Computed values

With HSE06 ΔSCF on r2SCAN+rVV10 geometries, we obtain for a surface Zn atom (bonded to O and 2 F, and to Cl of the adsorbate; 0.2 Å below the adsorbate-free surface's top heavy atom) beside intact adsorbed SiMe3Cl on fluorinated ZnO(10-10) surface of wurtzite, 11.9 F per nm² (surface coverage 0.75 nm⁻²) (remark: its lab check passed, but had no case like this; the surface is metastable, as it has a lower form; at best metastable, as a reacted form is lower; a bond of the surface opens) a XPS chemical shift of Zn 2p3/2 from the substrate component of 0.81 eV.

Calculations on SnO2 (P42/mnm) with Se on 4.17% of the Sn sites (1.1×10²¹ cm⁻³) (periodic array of neutral dopants, at the undoped r2SCAN lattice, no spin-orbit coupling) with r²SCAN (remark: not checked against measurements; one dopant per cell can't show mixed charge states) yield a free carriers per dopant in the host bands of 0.00.

With rev-vdW-DF2//r2SCAN+rVV10, we obtain for the reaction Br(g) → Br(surface) on Br/Rh(100) with 0.9 Br atoms nm⁻² adsorbed on the originally clean surface (surface area of 1.15 nm² per cell) (remark: r2SCAN+rVV10 missed its lab check) an average reaction energy from zero to this coverage of -3.70 eV.

With ωB97M-V//ωB97X-D3(BJ), we obtain for the gas-phase dissociation SnF(hmds)⁻ → SnF + hmds⁻ (hmds: bis(trimethylsilyl)amido) (remark: not checked against measurements) an energy of dissociation at 0 K of 2.02 eV.

Calculations on Os on Al's site in alpha-Al2O3 in R-3c (charge 0, spin 1/2, about C3 symmetry, nucleus: O with 4 Al at 1.84 to 1.99 Å, 4.39 Å from the atom with the most spin, mean of 3 alike) with HSE yield a smallest-magnitude principal value of the ¹⁷O hyperfine tensor of -1.08 MHz, a ¹⁷O HFC principal value A$_{ii}$ (second largest in magnitude) of -1.09 MHz, a principal component of A(¹⁷O) with the largest absolute value of -2.13 MHz and a core correction A$_{1c}$ to the ¹⁷O Fermi-contact hyperfine coupling of 0.16 MHz.

Calculations on the band of the La-F stretch of F bonded to three La (mixed with the symmetric La-F stretch of F bonded to two La; antisymmetric La-F stretch of F bonded to three La; one mode per cell) on fluorinated hexagonal La2O3(0001), with 15.0 F per nm² (in-plane cell area of 1.2 nm²) with rev-vdW-DF2 (remark: not checked against measurements; one of several forms of this termination; less sure, as it couples to atoms that were held) yield an absolute IR intensity A per cell (E-field perpendicular to the surface) of 9.4 km/mol.

With RPBE on rescaled r2SCAN geometries, we obtain for brittle cleavage parallel to the (110) crystallographic plane of nickel monosilicide in Pnma, #62 (MnP prototype, b < a < c, corrugated fracture plane whose two sides interlock by 0.40 Å, Si outermost on each face) (remark: not checked against measurements) a relaxed W$_{sep}$ (1×1 cell, total for the two surfaces) of 3.03 J/m².

With ωB97M-V//r2SCAN+rVV10, we obtain for O$_3$ on an initially clean (110) surface of GaP (coverage 0.80 per nm², reacted: split into O (on Ga and P), PO (with P from the surface, on Ga) and O (on Ga), 2 O-O bonds opened) (remark: the same calculation in r2SCAN+rVV10 missed its lab check) a reactive adsorption energy relative to the gas-phase molecule (negative = exothermic) of -11.59 eV.

With r²SCAN, we obtain for an O atom (bonded to 1 In, 1 Ga and 2 Zn; 3.82 Å from the defect) at interstitial H (charge -1; as a hydroxyl; nearest metals Ga at 2.5 Å, In at 2.7 Å, In at 2.9 Å, In at 2.9 Å and In at 3.0 Å) in amorphous In-Ga-Zn-O (In:Ga:Zn = 3:2:1) (remark: not checked against measurements; a learned potential made the glass; it may ionize in a larger cell; metals trap two of the electrons, and in HSE06 such forms are almost never as stable as charge +1; includes a lasting rearrangement of the glass; without the cell's charged background, about 0.2 eV higher per unit of positive charge; with the core hole its sign may differ) an initial-state chemical shift of the O 1s binding energy from its mean in the defect-free film of 0.06 eV and an O 1s binding energy shift without final-state effects, relative to the same atom in the absence of the defect of -0.15 eV.

With rev-vdW-DF2, we obtain for an ordered monolayer of the phosphonic acid C11H26NO3P (R-PO(OH)2 → RPO3H* + ½ H2, R = 11-aminoundecyl) on clean nickel (111) surface (remark: this kind of calculation missed its lab check) a packing density with the lowest energy per molecule among 3.21, 3.85 and 4.81 of 4.81 molecules/nm².

With r²SCAN, we obtain for an In atom (bonded to 5 O; to 6 O without the defect; 2.55 Å from the defect) at an O vacancy holding two H (charge +2; as one H on metal and a hydroxyl; the missing O was bonded to 4 In; nearest metals In at 2.1 Å, In at 2.3 Å, In at 2.3 Å, In at 2.6 Å and Ga at 3.5 Å) in amorphous In-Ga-Zn oxide (In:Ga:Zn = 3:1:2) (remark: such values missed their lab check, which had only other elements; a learned potential made the glass) a ¹¹⁵In quadrupole coupling C_Q (eQV_zz/h) of 215 MHz and a η (EFG) of 0.28.

Calculations on the etch step (*N)2SiF2 + H2O(g) → (*N)SiF2(OH) + *NH (H2O breaking the Si-N back bond; once the site has reacted with 1 HF; the site also has a dative bond to *NH2) on β-Si3N4(0001) with 6.0 F and 6.0 NH per nm² (1.50 nm² cell) with r2SCAN+rVV10 (remark: other bonds change too; charges from the smooth valence density) yield an overall Bader (AIM) charge on the atoms of gas-phase origin with the products adsorbed on the surface of -0.36 e.

Calculations on zinc blende ZnS doped with 50% Cd on the cation sites (cell and ions relaxed to zero stress, single Zn$_{24}$Cd$_{24}$S$_{48}$ SQS cell) with LDA (remark: not checked against measurements) yield a unit-cell parameter a of 5.522 Å.

With r²SCAN, we obtain for O interstitial in low-density amorphous InGaZnO$_4$ (5.24 g/cm³) (at a site where it rests at charge 0 as a peroxide ion, with O bonded to Ga at 1.91 Å, Ga at 1.95 Å, and O bonded to In at 2.17 Å) (remark: a learned potential made the glass; not checked against measurements, and a related check on crystals missed; a single hole may be bound too weakly; one site in one model; a lower form of another sort isn't counted) an effective U parameter (correlation energy) of -0.71 eV.

Calculations on interstitial H in the SiO$_2$/Ge(001) interface region (distance to interface 2 = 1.0 Å, in a-SiO$_2$, CN(O) = 1 at q = +1, CN(Ge) = 1 at q = -1) with HSE (remark: one site in one model; one charge is only metastable; the H stays a proton, with its electrons on the stack's own atoms; this method missed its lab check) yield an E$_t$ − E$_v$ (+1/0), Ge of 0.83 eV, a (+1/0) charge transition level below the CBM of Ge of -0.17 eV, a +1/0 trap level above the valence band edge of amorphous SiO$_2$ of 4.57 eV and a conduction band minimum of amorphous SiO$_2$ minus the (+1/0) charge transition level of 2.90 eV.

With rev-vdW-DF2//r2SCAN+rVV10, we obtain for the reaction O-H* + O-La(C5H5)2* → (O)2La(C5H5)* + CpH (later ligand exchange; following O-H* + LaCp3 → O-La(C5H5)2* + CpH; the grafted La is bonded to one O and two OH of the surface) on a-SiO$_2$ surface with an areal OH density of 4.1 × 10¹⁴ cm⁻² (in-plane supercell area of 1.45 nm²) (remark: not checked against measurements; one patch of a glass that a learned potential made) a ΔE$_{rxn}$ (to separated products) of 0.73 eV, a ΔE$_r$ to the adsorbed state, before desorption of -0.05 eV and an E$_{des}$ of the gas-phase product of 0.78 eV.

Calculations on Lu2Ni2In in Cmmm ((101) top surface, current along [10-1], single crystal with fully diffuse surfaces, with the a axis shorter than b) with r2SCAN + a Boltzmann size-effect model (remark: not checked against measurements; its bulk resistivity comes from a calculation that missed its lab check) yield an electrical resistivity at T = 295 K for a square cross-section interconnect line with 5 nm width of 32.7 micro-ohm cm, an electrical resistivity at T = 295 K for a square cross-section interconnect line with 10 nm width of 21.7 micro-ohm cm and an electrical resistivity at T = 295 K for a square cross-section interconnect line with 20 nm width of 16.1 micro-ohm cm.

Calculations on thermal ALD of TiSi2 on Si/Ti-terminated C54-TiSi2(131) (axes a < b < c) from TiF4, then SiH3N(CH3)2 (doses: 10 Pa for 2 s then 100 Pa for 10 s, with 5 s purges) with a mean-field microkinetic model on RPBE//rev-vdW-DF2 (worse than guessing on published processes) (remark: this model missed its lab check; some by-products' volatility is assumed; saturation is unsure, as dense layers rebuild the surface; no growth of TiSi2; that may be false, as this functional puts deposition too far uphill) yield a net Si gain per ALD cycle at a substrate temperature of 100 °C of 0.00 atoms/nm², a net Ti gain per ALD cycle at a substrate temperature of 100 °C of 0.00 atoms/nm², a net Si gain per ALD cycle at a substrate temperature of 200 °C of 0.00 atoms/nm², a net Ti gain per ALD cycle at a substrate temperature of 200 °C of 0.00 atoms/nm², a net Si gain per ALD cycle at a substrate temperature of 300 °C of 0.00 atoms/nm² and a net Ti gain per ALD cycle at a substrate temperature of 300 °C of 0.00 atoms/nm².

With r2SCAN on HSE06 geometries, we obtain for a cobalt substitutional (CoC) in cubic diamond (carbon) (charge -2, spin 3/2, about Td symmetry, nucleus: C with 4 C at 1.49 to 1.56 Å, 2.56 Å from the atom with the most spin, mean of 12 alike) (remark: in a test radical the isotropic part was over 25% off the all-electron value) an isotropic ¹³C hyperfine coupling constant of -0.06 MHz and an anisotropic ¹³C HFC A$_{aniso}$ (A∥ = A$_{iso}$ + 2A_aniso) of 0.79 MHz.

With r2SCAN on HSE06 geometries, we obtain for a strontium dopant on a hafnium site (SrHf) in hafnia in Pca2$_1$, #29 (charge -1, spin 1/2, about C1 symmetry, nucleus: Sr with 8 O at 2.32 to 3.04 Å, part of the defect, 2.33 Å from the atom with the most spin) (remark: this charge is never the stable one; the electron may be partly the host's own; the isotropic part lacks core polarization) a ⁸⁷Sr Fermi contact constant a of -23.8 MHz and an axial hyperfine constant b(⁸⁷Sr) (with A∥ = a + 2b) of -7.18 MHz.

Calculations on a bismuth dopant on an yttrium site (BiY) in cubic yttria in Ia-3, #206 (charge state -2, at the Y site coordinated by 6 O at 2.25–2.33 Å) with r²SCAN (remark: such values missed their lab check) yield a defect-induced change in the 1s binding energy of one oxygen atom 3.7 Å from the center of the defect (initial-state model, relative to the perfect crystal) of -0.48 eV and a defect-induced change in the 1s binding energy of one oxygen atom 3.9 Å from the center of the defect (initial-state model, relative to the perfect crystal) of -0.58 eV.

With ωB97M-V/SMD//B3LYP-D4, we obtain for the transition state for cleaving the Si-O bond of the Si(OSiH$_3$)F$_2$-OSiH$_3$ cluster model of SiO$_2$ with water in aqueous solution (no further explicit waters, etchant at 1 mol/L, direct path with no adduct; at this point: Si-O forms, Si-O breaks and H transfer) a Si(central)–O(leaving) Wiberg index of 0.41, an IAO partial charge of the central Si of 2.01 e, an IAO atomic charge on the departing O atom of -0.95 e and a Wiberg bond index (WBI) for the incipient Si–O bond of 0.56.

With harmonic transition-state theory on r2SCAN+rVV10//rev-vdW-DF2, we obtain for the reaction CH3CH2OH* → CH2CH2OH* + H* on Ir(111) precovered with 1.9 (EtCp) per nm² (1.61 nm² cell) (remark: the same calculation in rev-vdW-DF2 missed its lab check on clean surfaces' barriers; any barrier to entering the layer is left out) a log10 γ (reaction probability per gas-phase collision with the surface, no blocking by the layer, 300 °C) of -3.7.

Calculations on the etch step *Ru + *OH + HCl(g) → *Ru-Cl + H2O(g) (HCl turning OH into H2O; once the site has reacted with 1 HCl) on clean RuO$_2$(110) (surface area of 1.18 nm² per cell) with r2SCAN+rVV10 (remark: r2SCAN+rVV10's magnetism here may be an artefact) yield a length of the newly formed Ru-Cl bond in the product of 2.28 Å.